Simulation summary

We ran DFT (r2SCAN) on Nb3V2Ge (Cmmm) and found that its formation energy is -0.15 eV/atom.

We ran optB86b-vdW on tetragonal At2CsFr (P4/mmm, no. 123) and found that its formation energy is -1.58 eV/atom.

When orthorhombic AlO4W (Cmmm, no. 65) is calculated with DFT (r2SCAN), the formation energy is -2.69 eV/atom.

When hexagonal CaNiZn4 (P-6m2, no. 187) is calculated with SevenNet-0 (machine-learned potential), the formation energy is -0.28 eV/atom.

When SrCu2Al (P63/mmc) is calculated with r2SCAN+D3(BJ)-ATM, the formation energy is -0.24 eV/atom.

We ran rev-vdW-DF2 on monoclinic Cl2FSrTl (P21/m, no. 11) and found that its formation energy is -2.35 eV/atom.

We ran PET-MAD-S 1.6 (machine-learned potential) on MoAl3Cu2 (P4/mmm) and found that its formation energy is -0.16 eV/atom.

When YAu2Ga3 (P6/mmm) is calculated with hybrid DFT (HSE06) (remark: doubtful: it includes the strain energy of another functional's geometry), the formation energy is -0.48 eV/atom.